CdPbS₂ (space group P4/mmm), P = 4 GPa by DFT-PBE => lowest optical phonon at the zone centre (negative if imaginary) 41.35 cm⁻¹
AlLa₂O₆Sc (space group I4/m), +1.5% biaxial (100) strain at constant perpendicular cell length by PET-MAD-S 1.6 (machine-learned potential) => energy relative to the unstrained cell 6.976 meV/atom, mean in-plane stress, positive in tension 6.015 GPa
Ta2TiCo9 (space group P-3m1), +1.2% uniaxial strain along [0001] by DFT-PBE => mean transverse strain -0.240 %
RuCoNi2Al5 (space group Pmm2) by DFT-r2SCAN => density of states within about 0.2 eV of the Fermi level 0.447 states/eV per atom, spin polarisation near the Fermi level -14.93 %, largest spin moment on one atom 1.627 μB
CsF₆KNi (space group F4̄3m) by DFT-PBE => volume 19.1 Å³ per atom
CaMn₃Si₇ (space group R3̄c) by DFT-PBE => largest spin moment on one atom 1.990 μB
N₄NbTaTi₂ (space group P2/m), P = 4 GPa by vdW-DF-cx => density of states within about 0.2 eV of the Fermi level 0.414 states/eV per atom
ordered Hf₀.₂₅Zr₀.₇₅Se₂ (space group Pmmm) by DFT-PBEsol (remark: doubtful: it includes the strain energy of another functional's geometry) => formation energy -1.02 eV per atom
ScGe2InTe5 (space group P3m1), +1% biaxial strain in the (0001) plane by rVV10 => strain normal to the (0001) plane -0.853 %
Ge13Si (space group R3m), +3% biaxial strain in the (10-10) plane, other dimensions held by DFT-PBEsol => energy relative to the unstrained cell 19.86 meV/atom, mean in-plane stress, positive in tension 4.384 GPa
ZrTiO4 (space group Cmmm), +2.25% uniaxial strain along [010] by rigid-ion Morse (force field) => volume 11.8 Å³ per atom
F₆GeKNa (space group F4̄3m), (001) biaxial strain, ε = -0.5% by DFT-PBE (remark: without LO-TO splitting) => highest zone-center phonon frequency 605 cm⁻¹
Au₃Cu₃Sn₂ (space group Amm2), under +3.38% shear between [001] and [100] by DFT-r2SCAN => density of states within about 0.2 eV of the Fermi level 0.245 states/eV per atom
ordered AlP₀.₅As₀.₅ (space group R3m), (0001) biaxial strain, ε = -2% by DFT (LDA) => calculated smallest direct gap 2.066 eV
zinc-blende ZnS (space group F-43m), +0.8% uniaxial strain along [001] by Stillinger-Weber (force field) => energy relative to the unstrained cell 0.206 meV/atom, uniaxial stress, positive in tension 0.418 GPa
CHfMoN (space group P3m1), under +4.5% shear between [112̄0] and [0001] by DFT-PBE => mean distance to the nearest neighbour 2.169 Å, shortest distance from N to its first shell of neighbours 2.172 Å, longest distance from N to its first shell of neighbours 2.369 Å
ordered In₀.₇₅Ga₀.₂₅Se, 2D slab by DFT-PBEsol => mean electron effective mass 0.17 electron masses
ordered ZnSe₀.₅Te₀.₅ (space group P4̄m2), (100) biaxial strain, ε = -0.5% by DFT-PBEsol => volume 24.9 Å³ per atom
BrINbO, 2D slab, ε_biax = +3% in plane by SCAN => calculated smallest direct gap 1.436 eV
GeSi₅ (space group P3m1), P = 1 GPa by Tersoff (force field) => lowest optical phonon at the zone centre (negative if imaginary) 116.4 cm⁻¹
AlCdInO₄ (space group R3m) by SevenNet-0+D3(BJ) (machine-learned potential) (remark: without LO-TO splitting) => highest zone-center phonon frequency 634 cm⁻¹
C₅Mo₂TaW₂ (space group P3m1), under +1.5% shear between [0001] and [11̄00] by DFT-r2SCAN => density of states within about 0.4 eV of the Fermi level 0.277 states/eV per atom, energy relative to the unstrained cell 1.793 meV/atom, shear stress 3.606 GPa
L12 Ni₃Pt by DFT-PBE => elastic constant C12 165.2 GPa, elastic constant C44 121.9 GPa, largest spin moment on one atom 0.719 μB, Poisson's ratio (Hill average) 0.306, longitudinal speed of sound in a polycrystal 5.077 km/s, transverse speed of sound in a polycrystal 2.683 km/s
FePt₃ (space group P4/mmm) by DFT-PBEsol => lattice constant a 3.873 Å, lattice constant c 3.829 Å, density 18.54 g/cm³, mean distance to the nearest neighbour 2.723 Å, shortest distance from Pt to its first shell of neighbours 2.723 Å, longest distance from Pt to its first shell of neighbours 2.739 Å [observed: FePt3 (isoferroplatinum, Pm-3m): density = 18.42 g/cm³ (calculated from X-ray cell)]